Calculated properties

According to PBEsol, Cu$_2$HgSiS$_3$Se [Cm, no. 8] has an electron effective mass m* of 0.10 m_e. At the PBEsol level, Sr3Sb2O8 [R-3m] (+1% biaxial strain in the (0001) plane) shows an electron effective mass m* of 0.36 m_e. At the rVV10 level, fcc Ar [Fm-3m] shows an electron effective mass m* of 0.54 m_e. Experimentally, it has an electron mass of 0.45 m_e (solid, from Wannier series of CH3I impurity, impurity exciton spectra). At the TM level, 6H-carborundum [P6$_3$mc, no. 186] (+1.8% shear strain between [11-20] and [1-100]) shows an electron effective mass m* of 0.49 m_e. As measured, unstrained SiC (6H, P63mc) has an electron mass of 0.69 m_e.